First-principles data

Li2RuTaO6 [Pc] / HSE / calculated direct band gap: 2.13 eV
ZnNi3S4 [C2] / r²SCAN+rVV10 / calculated direct band gap: 0.38 eV